First-principles data

r2SCAN+rVV10 run on amorphous Si₃N₄ with 4.3 NH₂ and 4.3 NH per 100 Å² of surface, reaction N-H* + MoO2Cl2 → N-MoO2Cl* + HCl at a full inhibitor layer of HCOOH (bound by HCOOH + NH2* → CHO2* + NH3; 4.3 per nm²), less one molecule per cell,, 1.16 nm² cell (remark: one patch of a glass that a learned potential made; the slab has a lower form) finished: Bader charge on the reacting N atom in the transition state = -1.94 e, Bader charge on the reacting H atom in the transition state = 0.44 e, Bader charge on the reacting Mo atom in the transition state = 2.51 e, Bader charge on the reacting Cl atom in the transition state = -0.60 e